| Crystal | Symmetry | System | Functional | Remark | Calculated smallest direct gap [eV] | lab value |
|---|---|---|---|---|---|---|
| Ag3SbTe4 | I-42m | - | HSE12s | doubtful | 0.414 | - |
| ordered Ga1.5Al1.5P2Bi | Pmm2 | in the unit cell of Ga3Al3P4Sb2 | rSCAN | - | 0.528 | - |
| Sr2HgO2Cl2 | C2/m | - | GW (G0W0 from PBE) | - | 5.759 | - |
| In2S2Se | Immm | in the unit cell of Sc2S2Se | SCAN | - | 1.030 | - |
| ordered Cd0.2Zn0.8O | C2/m | - | SCAN+rVV10 | - | 1.279 | - |
| PdP2O6 | Pmna | uniaxial strain ε = -1.5% along [100] | r2SCANh | - | 3.414 | - |
| calcium nitride fluoride (Ca2NF) | I4_1/amd | - | HSE06 | - | 3.182 | - |
| 8H-SiC | P63mc | +1.5% uniaxial strain along [0001] | DD-r2SCANH | - | 4.164 | unstrained SiC (cubic, F-43m): smallest direct gap = 6.0 eV (300 K) |
| TaTe2H | R3m | - | LDA+SOC | - | 1.372 | - |
| HgGeF6 | R-3 | - | PBEsol+D3 | - | 2.933 | - |
| barium aluminum tantalate (Ba2AlTaO6) | Fm-3m | under 5 GPa | evGW0@PBEsol | - | 5.594 | - |
| AgAuAl2O4 | P-6m2 | +1% uniaxial strain along [0001] | ωB97X | - | 7.017 | - |
| RbBa2TaO5 | Immm | +1.6% biaxial (010) strain at constant perpendicular cell length | GW (G0W0 from HSE06) | - | 4.932 | - |
| K2Li2PbO4 | C2/m | - | TASK | - | 3.111 | - |
| MgO | Fm-3m | +2.25% uniaxial strain along [111] | DD-RSH-CAM | - | 8.216 | unstrained MgO (rock-salt, Fm-3m): band gap = 7.8 eV (approximate) |
| MgCd2SeTe2 | Cm | - | HSE06 | - | 1.917 | - |
| InAl2BP4 | R3m | - | LDA | - | 0.347 | - |
| delafossite CuCoO2 | R-3m | - | HSE06 | - | 3.216 | - |
| trilithium phosphide (Li3P) | Pm-3n | - | WC | - | 1.081 | - |
| BaAg2SnS2Se2 | C2 | - | HSE06 | - | 1.726 | - |
| LiCdSeI | R3m | in the unit cell of LiHgSeI | SCAN0 | - | 3.244 | - |
| ordered Sr2AsCl0.5Br0.5 | P2/m | +2% biaxial (100) strain at constant perpendicular cell length | HSE06 | - | 2.034 | - |
| BaAgP | P-6m2 | - | r2SCAN | - | 0.963 | - |
| ordered TlGaS1.5Se0.5 | Cm | - | vdW-DF-C09 | - | 1.705 | - |